First-principles data

[HSE06] LaIrSn (space group P31m): density of states within about 0.4 eV of the Fermi level = 0.466 states/eV per atom
[r2SCAN] V3C2Si (space group P63/mmc): density of states within about 0.4 eV of the Fermi level = 0.665 states/eV per atom
[r2SCAN+SOC] HfZr5NbN7 (space group R3m): density of states within about 0.4 eV of the Fermi level = 0.328 states/eV per atom
[r2SCAN+D3(BJ)] Ta4WSe10 (space group Cm): density of states within about 0.4 eV of the Fermi level = 0.409 states/eV per atom
[r2SCAN] Mg2Pd8Zn (space group Cmmm), In(Mg) center, sublattice concentration 1/6: density of states within about 0.4 eV of the Fermi level = 0.682 states/eV per atom
[r2SCAN+SOC] HfZrTi3N5 (space group I4mm), Ti(Hf)⁰ center, supercell of 50 atoms: density of states within about 0.4 eV of the Fermi level = 0.415 states/eV per atom
[HSE06] Sc3Pd2Al4 (space group P-6): density of states within about 0.4 eV of the Fermi level = 0.292 states/eV per atom
[LDA] PtIn6 (space group P4/mmm), Fe(Pt) center, sublattice concentration 1/4: density of states within about 0.4 eV of the Fermi level = 0.498 states/eV per atom, spin polarisation near the Fermi level = -6.46 %, net spin moment of the cell = 1.736 μB, largest spin moment on one atom = 1.722 μB
[r2SCAN+rVV10] cubic perovskite SrFeO3 (space group Pm-3m), Cr substituting for Fe, 1 in 7: density of states within about 0.4 eV of the Fermi level = 0.237 states/eV per atom, spin polarisation near the Fermi level = 41.77 %, net spin moment of the cell = 25.55 μB, largest spin moment on one atom = 3.361 μB
[r2SCAN] AlB2-type YSi2, Re(Y) center, doped with 25% rhenium: density of states within about 0.4 eV of the Fermi level = 0.385 states/eV per atom
[r2SCAN-L] TaVSi (space group P-62m), neutral vanadium-on-Si antisite (6-fold site), supercell of 27 atoms: density of states within about 0.4 eV of the Fermi level = 0.679 states/eV per atom, spin polarisation near the Fermi level = -5.66 %, net spin moment of the cell = 6.697 μB, largest spin moment on one atom = 0.937 μB
[HSE06] Nb5W4Al (space group P4/mmm), V(W)⁰ center (14-fold site), supercell of 40 atoms: density of states within about 0.4 eV of the Fermi level = 0.537 states/eV per atom
[PBEsol] LaCr2Si2C (space group P4/mmm): density of states within about 0.4 eV of the Fermi level = 0.742 states/eV per atom
[rev-vdW-DF2] Ta2MoGa (space group P4/mmm), Al(Ga) center, sublattice concentration 1/8: density of states within about 0.4 eV of the Fermi level = 0.593 states/eV per atom
[HSE06] Ti2TaNbO8 (space group Cm) (remark: doubtful: the run may have ended in a false, metastable or unconverged electronic or spin state): density of states within about 0.4 eV of the Fermi level = 0.181 states/eV per atom
[WC] Ti2PtAl3 (space group P6_3/mmc): density of states within about 0.4 eV of the Fermi level = 0.916 states/eV per atom, spin polarisation near the Fermi level = -6.44 %, largest spin moment on one atom = 0.364 μB
[r2SCAN+SOC] HfAuCu4 (space group F-43m), Sc(Hf) center, sublattice concentration 1/4: density of states within about 0.4 eV of the Fermi level = 0.425 states/eV per atom
[r2SCAN+SOC] RuNiCu8Al2 (space group P3m1): density of states within about 0.4 eV of the Fermi level = 0.530 states/eV per atom
[r2SCAN+rVV10] AuCu3 (space group P6_3/mmc): density of states within about 0.4 eV of the Fermi level = 0.314 states/eV per atom
[LDA] CaCu2As2 (space group Cmme), Ag(Cu) center (5-fold site), sublattice concentration 1/12: density of states within about 0.4 eV of the Fermi level = 0.278 states/eV per atom
[r2SCAN+SOC] Hf3Ti7Ga3Sb3 (space group P-62m): density of states within about 0.4 eV of the Fermi level = 0.688 states/eV per atom
[PBEsol] Ca2LaAl9 (space group R-3m), Ba(La) center, sublattice concentration 1/4: density of states within about 0.4 eV of the Fermi level = 0.453 states/eV per atom
[HSE06] Zr2PtPdAl2 (space group P-6m2): density of states within about 0.4 eV of the Fermi level = 0.511 states/eV per atom
[r2SCAN+rVV10] Ca8PN4 (space group F-43m) (remark: doubtful: the average over energy may be far from the value at the Fermi level itself, and can even change the other way): density of states within about 0.4 eV of the Fermi level = 0.197 states/eV per atom